Simulation summary

We ran DFT (r2SCAN) on Hf4Zr2InBi2 (Amm2) and found that its computed band gap is 0.00 eV. We ran BLYP on Au4CaIn2Sn (R-3m) (remark: doubtful: it includes the strain energy of another functional's geometry) and found that its formation energy is -0.29 eV/atom. We ran HSE12 on AsSbTe3 (P21/m) (using the BiAsTe3 cell parameters) and found that its computed smallest direct gap is 0.862 eV. We ran hybrid DFT (HSE06) on AlBi2In (Amm2) (remark: doubtful: it includes the strain energy of another functional's geometry) and found that its energy relative to the I-42d order is 8.453 meV/atom. When Al4ZrTi2O12 (R-3) (-3% uniaxial strain along [11-20]) is calculated with DFT (PBEsol) (remark: doubtful), the mean electron effective mass is 2.34 m_e. We ran PET-OMat-S+D3(BJ) (machine-learned potential) on Cd5Hg2STe6 (Cm) and found that its volume is 33.3 Å³/atom. We ran DFT (r2SCAN) on K2PbSnGeSe4 (Cm) and found that its formation energy is -0.79 eV/atom. When CuPd2Sn (P4/mmm) (at p = 6 GPa) is calculated with SevenNet-l3i5 (machine-learned potential), the lowest optical phonon at the zone centre (negative if imaginary) is 87.85 cm⁻¹. We ran DFT (r2SCAN) on strontium stannate (Imma) (under uniaxial strain of +3.6% in the [010] direction) and found that its computed band gap is 2.30 eV. In experiments on unstrained SrSnO3 (perovskite, Pnma), the optical gap is 4.06 eV. When Fe5MnNiPt (Amm2) is calculated with MACE-MPA-0 (machine-learned potential), the lowest optical phonon at the zone centre (negative if imaginary) is 103.8 cm⁻¹. We ran DFT (PBEsol) on Ba5Bi2O2 (P4/mmm) (remark: doubtful: the gap is so narrow that the bands may be inverted) and found that its mean electron effective mass is 0.14 m_e. When Ag5Zn2 (I4/mmm) is calculated with MACE-MPA-0 (machine-learned potential), the formation energy is -0.01 eV/atom.